Computed values

When CdTe(110) (F-43m) with a TiSi2(111) (Fddd) overlayer is calculated with r2SCAN+rVV10 (remark: this method failed a lab check: work of separation), the separation work is 0.59 J/m2.
We ran r2SCAN+rVV10 on ZnS(110) (F-43m) with a W2B(101) (I4/mcm) overlayer (remark: this method failed a lab check: work of separation) and found that its separation work is 2.20 J/m2.
We ran r2SCAN+rVV10 on Ce(111) on YB2(10−11) (aluminium diboride structure) and found that its ideal work of separation (W_sep) is 2.63 J/m2, its work of adhesion (capped at twice the metal surface energy) is 2.63 J/m2, its contact angle is 34 deg and its equilibrium interfacial distance d_0 is 2.50 Å.
When Mo(110) (Im-3m) with a Cr3C2(001) (Pnma) overlayer is calculated with r2SCAN+rVV10, the separation work is 5.51 J/m2, the minimum atom–atom distance between film and substrate is 2.26 Å and the ΔΦ (Cr3C2 relative to Mo) is 0.08 eV.
When R3m Ga3PO7(11-20) on P63mc BeO(11-20) is calculated with r2SCAN+rVV10, the separation work is 1.48 J/m2, the minimum atom–atom distance between film and substrate is 1.62 Å and the potential step due to the interface dipole is -0.22 eV.
We ran r2SCAN+rVV10 on Pnma TiSi(210) on I-42m Zr3GeO8(001) (remark: this method failed a lab check: work of separation) and found that its separation work is 1.68 J/m2.
When BaMg2Bi2(0001) (P-3m1) with a Ba5Ta4O15(0001) (P-3m1) overlayer is calculated with r2SCAN+rVV10, the separation work is 0.67 J/m2, the minimum atom–atom distance between film and substrate is 2.09 Å and the potential step due to the interface dipole is -2.48 eV.
When Ag2ZnSnS4(001) (I-42m) with a BaWO4(001) (I4_1/a) overlayer is calculated with r2SCAN+rVV10, the separation work is 0.55 J/m2, the minimum atom–atom distance between film and substrate is 2.51 Å and the potential step due to the interface dipole is -0.56 eV.
When Fm-3m TaN(100) on P4/mmm CoPt(001) is calculated with r2SCAN+rVV10, the separation work is 3.53 J/m2, the minimum atom–atom distance between film and substrate is 2.60 Å and the ΔΦ (TaN relative to CoPt) is -1.37 eV.
We ran r2SCAN+rVV10 on BaS(100) (Fm-3m) with a Ca4Sb2O(001) (I4/mmm) overlayer and found that its separation work is 1.05 J/m2, its minimum atom–atom distance between film and substrate is 2.87 Å and its potential step due to the interface dipole is 1.49 eV.
We ran r2SCAN+rVV10 on the LaAlO3(10−14)–Ag(111) interface (remark: this method failed a lab check: a work of adhesion's change between two substrates) and found that its ideal work of separation (W_sep) is 0.77 J/m2, its work of adhesion (capped at twice the metal surface energy) is 0.77 J/m2 and its contact angle is 112 deg.
When Mo3Ge(110) (Pm-3n) with a Cr(110) (Im-3m) overlayer is calculated with r2SCAN+rVV10, the separation work is 5.11 J/m2, the minimum atom–atom distance between film and substrate is 2.44 Å and the ΔΦ (Cr relative to Mo3Ge) is 1.08 eV.
We ran r2SCAN+rVV10 on the Mo2N(001)–Pb(001) interface and found that its ideal work of separation (W_sep) is 1.77 J/m2, its work of adhesion (capped at twice the metal surface energy) is 0.93 J/m2, its contact angle is 0 deg and its equilibrium interfacial distance d_0 is 2.37 Å.
We ran r2SCAN+rVV10 on the Nb-terminated NbB2(0001)–K(110) interface and found that its ideal work of separation (W_sep) is 1.09 J/m2, its work of adhesion (capped at twice the metal surface energy) is 0.26 J/m2, its contact angle is 0 deg and its equilibrium interfacial distance d_0 is 3.22 Å.
We ran r2SCAN+rVV10 on Pm-3n Nb3Au(100) on Cmcm HfSi2(010) and found that its separation work is 4.65 J/m2, its minimum atom–atom distance between film and substrate is 2.52 Å and its ΔΦ (Nb3Au relative to HfSi2) is -0.88 eV.
When LaYO3(001) (Pnma) with a Cu(110) (Fm-3m) overlayer is calculated with r2SCAN+rVV10 (remark: this method failed a lab check: work of separation), the separation work is 1.67 J/m2.